First-principles data

Calculations on the (100) surface plane of orthorhombic Y₃Cu₂ (Cmmm) (thickness t = 6.6 Å) with r²SCAN yield a surface energy of 1.21 J/m². Calculations on the (110) surface plane of orthorhombic ordered PbSe₀.₅Te₀.₅ (Pmn2₁) (thickness t = 12.6 Å) with SevenNet-l3i5 (machine-learned potential) yield a surface energy of 0.24 J/m². With PET-MAD-S 1.6 (machine-learned potential), we obtain for the (110) surface plane of tetragonal ZrAu₂ (I4/mmm) (thickness t = 7.5 Å) a surface energy of 1.36 J/m². With LDA, we obtain for the (001) surface plane of tetragonal NbIr₂ (I4₁/amd) (thickness t = 12.0 Å) (remark: doubtful: it includes the strain energy of another functional's geometry) a surface energy of 3.65 J/m².